InAl2As3 in Cmc21, carriers: holes / HSE / smallest eigenvalue of the hole effective mass tensor (HSE06, spin-orbit interaction neglected): 0.60 m0 / maximum directional hole effective mass (HSE06, without spin–orbit coupling): 1.04 m0 / assured HSE06 hole DOS effective mass without spin-orbit coupling: 1.09 m0 / p-type Fermi surface complexity factor calculated with HSE06 neglecting spin–orbit interaction: 1.9 / assured hole Fermi surface complexity factor (HSE06, without SOC): 1.9 / smallest direct gap between the top valence band and the next lower band near the valence band maximum (HSE06, no spin-orbit coupling): 0.00 eV